Q: What does r²SCAN with the RPA's correction give for a neutral Si monovacancy in GeSi<sub>4</sub> (I4<sub>1</sub>/a)?
A: The Si vacancy formation energy with RPA correction is 4.14 eV.